First-principles data

With r2SCAN+rVV10, we obtain for KBe$_{2}$ScCl$_{8}$ (R-3) a distance between the nearest beryllium and chlorine atoms of 1.93 angstrom, a distance between the nearest scandium and chlorine atoms of 2.49 angstrom and a distance between the nearest potassium and chlorine atoms of 3.47 angstrom.
With r2SCAN+rVV10 shifted to the HSE06 gap, we obtain for C$_{8}$H$_{22}$Br$_{2}$Si$_{3}$ (C2/c) a photon energy at which the direct absorption coefficient reaches 1 μm⁻¹ of 4.98 eV, a calculated onset–gap separation (E$_{onset}$ − E$_{gap}$) of 0.07 eV, a photon energy at which the direct absorption coefficient reaches 10 μm⁻¹ of 5.14 eV, an α at 589 nm (direct transitions only) of 0.00 per μm and a limiting efficiency of a 0.5-micrometre-thick solar cell based on the direct absorption spectrum of 0.0 %.